underdense amorphous InGaZnO4 of density 4.75 g/cm³, Zn atom (neighbours O at 1.87, 1.95 and 1.97 Å; nearest metal In at 2.98 Å; 2.03 Å from the defect) at an O vacancy (charge +1; the missing O was bonded to 1 In, 1 Ga and 1 Zn; nearest metals In at 1.8 Å, Zn at 2.0 Å, Ga at 2.8 Å, In at 3.6 Å and Zn at 4.0 Å) by HSE06 on r2SCAN geometries (remark: a learned potential made the glass; this form is never the stable one in HSE06) => integrated s spin density within the atom's PAW sphere 0.009 electrons, p-orbital spin population in the atom's PAW sphere 0.025 electrons, d-orbital spin population in the atom's PAW sphere 0.012 electrons
In-Zn-O in the amorphous phase (In:Zn at. ratio 1:3), In atom (neighbours O at 2.07, 2.11, 2.18 and 2.21 Å; nearest metal Zn at 3.12 Å; 1.87 Å from the defect) with the most spin in its sphere at an O vacancy (charge +1; the missing O was bonded to 1 In and 3 Zn; nearest metals In at 1.9 Å, Zn at 2.2 Å, Zn at 2.5 Å, Zn at 2.5 Å and In at 3.3 Å) by HSE06 on r2SCAN geometries (remark: a learned potential made the glass; it may ionize in a larger cell; this form is never the stable one in HSE06) => integrated s spin density within the atom's PAW sphere 0.119 electrons, p-orbital spin population in the atom's PAW sphere 0.064 electrons, d-orbital spin population in the atom's PAW sphere 0.007 electrons
amorphous Ga2O3, Ga atom (neighbours O at 1.90, 1.91 and 1.91 Å; H at 2.13 Å; nearest metal Ga at 2.96 Å; 1.97 Å from the defect) with the most spin in its sphere at an O vacancy holding one H (charge 0; as H on metal; the missing O was bonded to 3 Ga; nearest metals Ga at 1.8 Å, Ga at 2.0 Å, Ga at 2.2 Å, Ga at 3.2 Å and Ga at 3.3 Å) by DFT (r2SCAN) (remark: a learned potential made the glass; this form is never the stable one in HSE06) => integrated s spin density within the atom's PAW sphere 0.227 electrons, p-orbital spin population in the atom's PAW sphere 0.124 electrons, d-orbital spin population in the atom's PAW sphere -0.004 electrons
a-In–Ga–Zn–O with cation ratio In:Ga:Zn = 1:4:1, Zn atom (neighbours O at 1.91, 1.96 and 1.96 Å; nearest metal Ga at 2.61 Å; 4.74 Å from the defect) at an O vacancy holding one H (charge 0; as H on metal; the missing O was bonded to 1 In, 1 Ga and 2 Zn; nearest metals Zn at 1.7 Å, Zn at 1.9 Å, Ga at 2.2 Å, In at 2.4 Å and Ga at 3.5 Å) by HSE06 on r2SCAN geometries (remark: a learned potential made the glass; this form is never the stable one in HSE06) => integrated s spin density within the atom's PAW sphere 0.043 electrons, p-orbital spin population in the atom's PAW sphere 0.055 electrons, d-orbital spin population in the atom's PAW sphere 0.017 electrons
amorphous In-Ga-Zn oxide (In:Ga:Zn = 1:1:2), In atom (neighbours O at 2.10, 2.11, 2.12, 2.14 and 2.36 Å; nearest metal Ga at 3.22 Å; 4.22 Å from the defect) at an O vacancy holding one H (charge 0; as H on metal; the missing O was bonded to 1 In, 1 Ga and 2 Zn; nearest metals In at 2.0 Å, In at 2.0 Å, Zn at 2.1 Å, Ga at 2.6 Å and Zn at 3.3 Å) by HSE06 on r2SCAN geometries (remark: a learned potential made the glass; it may ionize in a larger cell; this form is never the stable one in HSE06) => integrated s spin density within the atom's PAW sphere 0.006 electrons, p-orbital spin population in the atom's PAW sphere 0.002 electrons, d-orbital spin population in the atom's PAW sphere 0.000 electrons
In-Ga-O in the amorphous phase (In:Ga at. ratio 1:2), In atom (neighbours O at 2.08, 2.09, 2.23, 2.28, 2.30 and 2.38 Å; nearest metal In at 3.03 Å; 4.56 Å from the defect) at an O vacancy (charge +1; the missing O was bonded to 2 In and 1 Ga; nearest metals Ga at 1.9 Å, In at 2.7 Å, Ga at 3.0 Å, Ga at 3.2 Å and In at 3.2 Å) by LAK on r2SCAN geometries (remark: a learned potential made the glass; it may ionize in a larger cell; this form is never the stable one in HSE06) => integrated s spin density within the atom's PAW sphere 0.002 electrons, p-orbital spin population in the atom's PAW sphere 0.000 electrons, d-orbital spin population in the atom's PAW sphere 0.000 electrons
amorphous In-Ga-Zn oxide (In:Ga:Zn = 2:1:1), In atom (neighbours O at 2.11, 2.17, 2.19, 2.19, 2.22 and 2.23 Å; nearest metal Ga at 3.02 Å; 3.42 Å from the defect) at interstitial H (charge 0; as H on metal; nearest metals Ga at 1.9 Å, Zn at 2.6 Å, Ga at 2.7 Å, Ga at 2.8 Å and In at 2.9 Å) by LAK on r2SCAN geometries (remark: a learned potential made the glass; this form is never the stable one in HSE06) => integrated s spin density within the atom's PAW sphere -0.002 electrons, p-orbital spin population in the atom's PAW sphere -0.002 electrons, d-orbital spin population in the atom's PAW sphere 0.000 electrons
amorphous In-Ga-Zn oxide (In:Ga:Zn = 2:3:1), In atom (neighbours O at 2.10, 2.12, 2.14, 2.17 and 2.23 Å; nearest metal Ga at 3.15 Å; 2.13 Å from the defect) at an O vacancy (charge +1; the missing O was bonded to 1 In and 2 Ga; nearest metals Ga at 1.7 Å, In at 2.1 Å, Ga at 2.3 Å, Ga at 3.2 Å and Ga at 3.7 Å) by LAK on r2SCAN geometries (remark: a learned potential made the glass; this form is never the stable one in HSE06) => integrated s spin density within the atom's PAW sphere 0.011 electrons, p-orbital spin population in the atom's PAW sphere 0.014 electrons, d-orbital spin population in the atom's PAW sphere 0.009 electrons
Ga-Zn-O in the amorphous phase (Ga:Zn at. ratio 1:1), Ga atom (neighbours O at 1.83, 1.85, 1.85 and 1.86 Å; nearest metal Zn at 3.05 Å; 4.88 Å from the defect) at an O vacancy (charge +1; the missing O was bonded to 3 Ga; nearest metals Ga at 1.8 Å, Ga at 2.0 Å, Ga at 2.1 Å, Zn at 3.3 Å and Zn at 3.6 Å) by HSE06 on r2SCAN geometries (remark: a learned potential made the glass; this form is never the stable one in HSE06) => integrated s spin density within the atom's PAW sphere 0.003 electrons, p-orbital spin population in the atom's PAW sphere 0.003 electrons, d-orbital spin population in the atom's PAW sphere 0.001 electrons
Ga-Zn-O in the amorphous phase (Ga:Zn at. ratio 1:2), Zn atom (neighbours O at 1.94, 2.01, 2.03 and 2.08 Å; H at 1.73 Å; nearest metal Ga at 2.72 Å; 1.73 Å from the defect) at interstitial H (charge 0; as H on metal; nearest metals Zn at 1.7 Å, Zn at 1.9 Å, Zn at 2.9 Å, Zn at 3.0 Å and Ga at 3.1 Å) by DFT (r2SCAN) (remark: a learned potential made the glass; this form is never the stable one in HSE06) => integrated s spin density within the atom's PAW sphere -0.011 electrons, p-orbital spin population in the atom's PAW sphere 0.001 electrons, d-orbital spin population in the atom's PAW sphere 0.091 electrons
a-In–Ga–Zn–O with cation ratio In:Ga:Zn = 2:1:2, In atom (neighbours O at 2.02, 2.06, 2.07 and 2.21 Å; nearest metal Zn at 3.22 Å; 4.46 Å from the defect) at an O vacancy (charge +1; the missing O was bonded to 1 In and 3 Zn; nearest metals In at 2.2 Å, Zn at 2.2 Å, Zn at 2.3 Å, Zn at 2.5 Å and Zn at 3.7 Å) by DFT (r2SCAN) (remark: a learned potential made the glass; it may ionize in a larger cell; this form is never the stable one in HSE06) => integrated s spin density within the atom's PAW sphere 0.003 electrons, p-orbital spin population in the atom's PAW sphere 0.001 electrons, d-orbital spin population in the atom's PAW sphere 0.001 electrons
a-In–Ga–Zn–O with cation ratio In:Ga:Zn = 3:2:1, In atom (neighbours O at 2.02, 2.10, 2.10 and 2.16 Å; nearest metal In at 3.34 Å; 4.11 Å from the defect) at an O vacancy (charge +1; the missing O was bonded to 3 In and 1 Ga; nearest metals In at 1.6 Å, Ga at 2.0 Å, In at 2.5 Å, In at 2.7 Å and Zn at 3.3 Å) by LAK on r2SCAN geometries (remark: a learned potential made the glass; it may ionize in a larger cell; this form is never the stable one in HSE06) => integrated s spin density within the atom's PAW sphere 0.015 electrons, p-orbital spin population in the atom's PAW sphere 0.002 electrons, d-orbital spin population in the atom's PAW sphere 0.000 electrons
a-In–Ga–Zn–O with cation ratio In:Ga:Zn = 1:2:1, Ga atom (neighbours O at 1.93, 1.94, 1.99 and 2.09 Å; nearest metal Zn at 2.90 Å; 1.97 Å from the defect) with the most spin in its sphere at an O vacancy (charge +1; the missing O was bonded to 1 In, 1 Ga and 1 Zn; nearest metals Ga at 2.0 Å, Zn at 2.0 Å, In at 2.9 Å, Ga at 3.1 Å and Ga at 3.2 Å) by HSE06 on r2SCAN geometries (remark: a learned potential made the glass; this form is never the stable one in HSE06) => integrated s spin density within the atom's PAW sphere 0.099 electrons, p-orbital spin population in the atom's PAW sphere 0.104 electrons, d-orbital spin population in the atom's PAW sphere 0.010 electrons
Ga-Zn-O in the amorphous phase (Ga:Zn at. ratio 1:5), Zn atom (neighbours O at 1.94, 2.02 and 2.02 Å; nearest metal Zn at 2.73 Å; 1.82 Å from the defect) at an O vacancy (charge +1; the missing O was bonded to 1 Ga and 2 Zn; nearest metals Zn at 1.7 Å, Zn at 1.8 Å, Ga at 2.5 Å, Zn at 2.7 Å and Zn at 2.8 Å) by DFT (r2SCAN) (remark: a learned potential made the glass; this form is never the stable one in HSE06) => integrated s spin density within the atom's PAW sphere 0.044 electrons, p-orbital spin population in the atom's PAW sphere 0.050 electrons, d-orbital spin population in the atom's PAW sphere 0.015 electrons
amorphous In-Ga-Zn oxide (In:Ga:Zn = 3:1:2), O atom (neighbours Zn at 2.12 Å (which has 5 O), In at 2.14 Å (6 O), In at 2.23 Å (4 O), In at 2.25 Å (6 O); 3.32 Å from the defect) at an O vacancy (charge +1; the missing O was bonded to 2 In, 1 Ga and 1 Zn; nearest metals In at 1.7 Å, In at 1.9 Å, Ga at 2.2 Å, Zn at 3.0 Å and Ga at 3.4 Å) by LAK on r2SCAN geometries (remark: a learned potential made the glass; it may ionize in a larger cell; this form is never the stable one in HSE06) => integrated s spin density within the atom's PAW sphere 0.005 electrons, p-orbital spin population in the atom's PAW sphere 0.047 electrons
amorphous Ga-Zn oxide (Ga:Zn = 5:1), Ga atom (neighbours O at 1.81, 1.84, 1.86 and 1.94 Å; nearest metal Ga at 3.06 Å; 3.1 Å from the defect) at an O vacancy (charge +1; the missing O was bonded to 2 Ga and 2 Zn; nearest metals Ga at 2.0 Å, Ga at 2.1 Å, Zn at 2.5 Å, Zn at 2.7 Å and Ga at 3.1 Å) by LAK on r2SCAN geometries (remark: a learned potential made the glass; this form is never the stable one in HSE06) => integrated s spin density within the atom's PAW sphere 0.006 electrons, p-orbital spin population in the atom's PAW sphere 0.003 electrons, d-orbital spin population in the atom's PAW sphere 0.001 electrons